DFT results

LDA predicts that NaCdIrH6 in F-43m (at 2.5 GPa) has a V/N of 8.5 Å³/atom.

HSE06 predicts that Ir4Cu3 in R3 (pressurized to 5 GPa) (remark: without LO-TO splitting) has a highest-frequency Γ mode without LO–TO splitting of 235 cm^-1.